Crystal, System, Theory, Remark, "Ea(molecular desorption, 250 °C) in the Arrhenius rate law [eV]", log10 of the first-order rate constant for molecular desorption in s⁻¹ at 150 °C, log10 of the first-order rate constant for molecular desorption in s⁻¹ at 250 °C, log10 of the first-order rate constant for molecular desorption in s⁻¹ at 350 °C, log10 of the first-order rate constant for molecular desorption in s⁻¹ at 450 °C
methylated amorphous SiO2 with 2.8 Si-CH3/nm² and 1.4 OH/nm² (model of SiOCH), "isopropanol adsorbed, 1.45 nm² cell", transition-state theory on HSE06-D3(BJ)//r²SCAN+rVV10, not checked against measurements; one patch of a glass that a learned potential made; the slab may have a lower form, 0.73, 8.2, 9.9, 11.0, 11.8